Computed values

| compound | space group | functional | result |
|---|---|---|---|
| YThMn4 | F-43m | r2SCAN meta-GGA | energy of formation -0.05 eV per atom |
| IrPTi | Pnma, orthorhombic | HSE06 hybrid DFT | theoretical band gap 0.00 eV |
| TaMoO4 | P2/c | r²SCAN+rVV10 | density 8.14 g/cm³; cohesive energy 6.89 eV/atom |
| NiAs-type PdTe | - | r²SCAN+rVV10 | net moment 0.00 μB per atom |